{"compound": "Mg2Cr3TiS8", "space_group": "R-3m", "method": "DFT-HSE06", "electronic permittivity": 6.63, "refractive index": 2.57, "birefringence": 0.009, "reflectance below the gap": 0.194, "electronic polarisability [Å³ per formula unit]": 41.8}
{"compound": "CoLaTeO6", "space_group": "P312", "method": "r2SCAN and r2SCAN+U", "refractive indices for light polarised (across c)": 2.167, "refractive indices for light polarised (along c)": 1.985}
{"compound": "Mg2BaSb2", "space_group": "I4/mmm", "method": "r2SCAN+rVV10", "rms displacement along one axis at 298 K (Ba) [Å]": 0.140, "rms displacement along one axis at 298 K (Mg) [Å]": 0.116, "rms displacement along one axis at 298 K (Sb) [Å]": 0.110}
{"compound": "Sr4NF5", "space_group": "Immm", "system": "absolute temperature 300 K", "method": "DFT-r2SCAN", "median speed (heat carriers along the best direction) [km/s]": 2.0, "median lifetime (heat carriers along the best direction) [ps]": 4.5}